First-principles data

CH4* dissociation to CH3* + H* at the (10-11) surface of ruthenium was studied in harmonic transition-state theory on r2SCAN+rVV10//rev-vdW-DF2 (remark: the same calculation in rev-vdW-DF2 missed its lab check on barriers), where its log10 of the forward rate constant in s⁻¹ (200 °C) equals 6.6, its log10 of the forward rate constant in s⁻¹ (300 °C) equals 7.5, its log10 of the forward rate constant in s⁻¹ (400 °C) equals 8.1, its log10 of the backward rate constant in s⁻¹ (300 °C, per site at unit coverages) equals 1.3 and its log10 of the reaction probability per collision from the gas (300 °C) equals -3.4.

Within harmonic transition-state theory on rev-vdW-DF2, the PO(a) → O(a) + P(a) dissociation step on the Mo(321) facet (remark: this method missed its lab check on barriers) is found to have a log10 of the forward rate constant in s⁻¹ (200 °C) of 12.8, a log10 of the forward rate constant in s⁻¹ (300 °C) of 12.8, a log10 of the forward rate constant in s⁻¹ (400 °C) of 12.8 and a log10 of the backward rate constant in s⁻¹ (300 °C, per site at unit coverages) of 0.3.